Within DFT-r2SCAN, neutral V_{Pd} (site 1 of 2) in intermetallic RuIrPd (space group P3m1, No. 156) (supercell size: 54 atoms) is found to have a density of states N(E) averaged over approximately E_F ± 0.4 eV of 1.008 states/eV per atom.

In_{Pd} (site 1 of 5) in magnesium palladium antimonide (MgPd14Sb) (space group P4/mmm, No. 123) (on 1 of 28 sublattice sites) was studied in DFT-r2SCAN, where its density of states N(E) averaged over approximately E_F ± 0.4 eV equals 0.970 states/eV per atom.

A neutral Ru vacancy in RuCl2Br (space group Cc) (32-atom cell) was studied in rVV10, where its density of states N(E) averaged over approximately E_F ± 0.4 eV equals 0.806 states/eV per atom.

Within DFT-HSE06, Ni4Au2CuAgPb8 (space group C2/m, No. 12) is found to have a density of states N(E) averaged over approximately E_F ± 0.4 eV of 0.440 states/eV per atom.

Sb_{P} in Cu2PS4 (space group I-42m, No. 121) (on 1 of 8 sublattice sites) was studied in MS0, where its density of states N(E) averaged over approximately E_F ± 0.4 eV equals 0.712 states/eV per atom.

Within BEEF-vdW, neutral Mo_{i} in Ti7MoCN3 (space group Cm, No. 8) (supercell size: 36 atoms) is found to have a density of states N(E) averaged over approximately E_F ± 0.4 eV of 0.572 states/eV per atom.

Cs2WClBr5 (space group I4mm, No. 107) was studied in r²SCAN+SOC, where its density of states N(E) averaged over approximately E_F ± 0.4 eV equals 0.677 states/eV per atom.

Within DFT-PBEsol, Zr2Ta3Si4 (space group P21/c) is found to have a density of states N(E) averaged over approximately E_F ± 0.4 eV of 0.359 states/eV per atom.

W_{Ti} (6-fold site) in intermetallic Ti2Ni (space group Fd-3m, No. 227) (on 1 of 16 sublattice sites) was studied in DFT-r2SCAN, where its density of states N(E) averaged over approximately E_F ± 0.4 eV equals 1.278 states/eV per atom.

intermetallic Sc3Cu2Ga3 (space group Cmcm, No. 63) was studied in DFT (LDA), where its density of states N(E) averaged over approximately E_F ± 0.4 eV equals 0.689 states/eV per atom.

intermetallic Mg6Rh2Pt (space group P-3m1, No. 164) was studied in OFR2, where its density of states N(E) averaged over approximately E_F ± 0.4 eV equals 0.332 states/eV per atom.

intermetallic TiNbMoCo (space group F-43m, No. 216) was studied in DFT-r2SCAN, where its density of states N(E) averaged over approximately E_F ± 0.4 eV equals 0.568 states/eV per atom and its spin polarization near E_F equals 19.14 %.

Y8BiTe4Se3 (space group R-3m, No. 166) was studied in DFT-r2SCAN, where its density of states N(E) averaged over approximately E_F ± 0.4 eV equals 0.452 states/eV per atom.

Within DFT-HSE06, Cu substituting for Ni (site 5 of 5) in Fe3Co2Ni5 (space group P3m1) (20% Cu) is found to have a density of states N(E) averaged over approximately E_F ± 0.4 eV of 0.458 states/eV per atom, a spin polarization near E_F of -51.48 %, a net magnetic moment of the simulation cell (spin only) of 16.61 Bohr magnetons and a largest on-site spin moment of 3.191 Bohr magnetons.

Within DFT-HSE06, a neutral Y vacancy (site 1 of 2) in Y3TaPt12 (space group P4/mmm) (32-atom cell) is found to have a density of states N(E) averaged over approximately E_F ± 0.4 eV of 0.463 states/eV per atom.

Within HSEsol, neutral V_{Ca} in intermetallic Ca2Au4Ga3Sn (space group P-4m2, No. 115) (supercell size: 30 atoms) is found to have a density of states N(E) averaged over approximately E_F ± 0.4 eV of 0.331 states/eV per atom.

Within r²SCAN+SOC, Hg substituting for Al (next to 9 Al and 3 Mo) in MoAl5 (space group R-3c) (1 in 40) is found to have a density of states N(E) averaged over approximately E_F ± 0.4 eV of 0.220 states/eV per atom.

Within DFT-r2SCAN, neutral v_{C} (site 2 of 6) in hafnium tantalum vanadium carbide (Hf2Ta3VC6) (space group P3m1, No. 156) (supercell size: 48 atoms) is found to have a density of states N(E) averaged over approximately E_F ± 0.4 eV of 0.293 states/eV per atom.

A neutral Ta interstitial in Cs2TaBr6 (space group Fm-3m) (36-atom cell) was studied in r²SCAN+SOC, where its density of states N(E) averaged over approximately E_F ± 0.4 eV equals 0.534 states/eV per atom.

Neutral C_{i} in niobium indium antimonide (Nb12InSb3) (space group Pmmm, No. 47) (supercell size: 32 atoms) was studied in DFT-HSE06 (remark: doubtful: the average over energy may be far from the value at the Fermi level itself, and can even change the other way), where its density of states N(E) averaged over approximately E_F ± 0.4 eV equals 0.477 states/eV per atom.

Within HISS, Si_{Mo} in molybdenum diarsenide (space group C2/m, No. 12) (on 1 of 12 sublattice sites) (remark: doubtful: the cell isn't fully relaxed) is found to have a density of states N(E) averaged over approximately E_F ± 0.4 eV of 0.204 states/eV per atom.

intermetallic CrCoNiPt (space group Pmmm, No. 47) was studied in DFT-r2SCAN, where its density of states N(E) averaged over approximately E_F ± 0.4 eV equals 1.080 states/eV per atom, its spin polarization near E_F equals 33.50 % and its largest on-site spin moment equals 2.599 Bohr magnetons.

A neutral P vacancy (9-fold site) in MnPdP (space group P31m) (27-atom cell) was studied in DFT-HSE06, where its density of states N(E) averaged over approximately E_F ± 0.4 eV equals 0.325 states/eV per atom, its spin polarization near E_F equals 16.39 %, its net magnetic moment of the simulation cell (spin only) equals 32.28 Bohr magnetons and its largest on-site spin moment equals 3.826 Bohr magnetons.

Within DFT-r2SCAN, neutral Fe_{Pt} in intermetallic Mn2Fe3PtNi2 (space group Pm, No. 6) (supercell size: 32 atoms) is found to have a density of states N(E) averaged over approximately E_F ± 0.4 eV of 0.652 states/eV per atom, a spin polarization near E_F of -52.53 %, a net magnetic moment of the simulation cell (spin only) of 74.84 Bohr magnetons and a largest on-site spin moment of 3.738 Bohr magnetons.

intermetallic Fe5Mn2Ni5 (space group C2/m, No. 12) was studied in DFT-HSE06, where its density of states N(E) averaged over approximately E_F ± 0.4 eV equals 0.297 states/eV per atom, its spin polarization near E_F equals -34.34 % and its largest on-site spin moment equals 3.682 Bohr magnetons.

Within DFT-PBEsol, intermetallic Ni3Fe5 (space group Cmmm, No. 65) is found to have a density of states N(E) averaged over approximately E_F ± 0.4 eV of 1.174 states/eV per atom, a spin polarization near E_F of -11.26 %, a VRH shear modulus G of 74.89 GPa, an isotropic Young's modulus in the Voigt–Reuss–Hill (VRH) scheme of 195.8 GPa, a highest zone-center phonon frequency of the computed cell of 315.1 1/cm and a largest on-site spin moment of 2.451 Bohr magnetons.

Within DFT-r2SCAN, Ga_{Mn} in a sheet of vanadium manganese telluride (VMn3Te8) (on 1 of 9 sublattice sites) is found to have a density of states N(E) averaged over approximately E_F ± 0.4 eV of 0.405 states/eV per atom, a spin polarization near E_F of 60.51 % and a largest on-site spin moment of 3.618 Bohr magnetons.

Cu_{Pd} (next to 3 Ag, 6 Pd and 5 Sc) in intermetallic Sc3Pd4Ag (space group R-3m, No. 166) (on 1 of 16 sublattice sites) was studied in OFR2, where its density of states N(E) averaged over approximately E_F ± 0.4 eV equals 0.586 states/eV per atom.

A neutral C interstitial in HfZr2Ti3N6 (space group P2/m) (24-atom cell) was studied in DFT-PBEsol, where its density of states N(E) averaged over approximately E_F ± 0.4 eV equals 0.359 states/eV per atom.

Within DFT-PBEsol, neutral Mn_{Co} (site 4 of 5) in manganese iron cobalt boride (Mn2FeCo5B4) (space group Cm, No. 8) (supercell size: 36 atoms) is found to have a density of states N(E) averaged over approximately E_F ± 0.4 eV of 0.938 states/eV per atom, a spin polarization near E_F of -12.87 %, a net magnetic moment of the simulation cell (spin only) of 27.01 Bohr magnetons and a largest on-site spin moment of 2.046 Bohr magnetons.

Al_{Zn} (site 1 of 3) in intermetallic Sr2Pd3CuZn4 (space group P-4m2, No. 115) (with 25% aluminum) was studied in DFT-HSE06, where its density of states N(E) averaged over approximately E_F ± 0.4 eV equals 0.335 states/eV per atom.

Rh2ZnIn2 (space group P4/mbm) was studied in rev-vdW-DF2, where its density of states N(E) averaged over approximately E_F ± 0.4 eV equals 0.417 states/eV per atom.